With PET-OMat-S (machine-learned potential), we obtain for trigonal Al₂PAs [P3̄m1, #164] a C44 of 19.14 GPa, a Hill-averaged Poisson ratio of 0.344, a polycrystalline longitudinal elastic wave velocity v_l of 5.645 km/s, a v_t (polycrystal) of 2.753 km/s and a θ_D from elastic constants of 354.9 K. Calculations on LaSbS [P4/nmm] with vdW-DF-C09 (remark: doubtful) yield a D(E) averaged from about 0.4 eV below to about 0.4 eV above E_F of 0.133 states/eV per atom.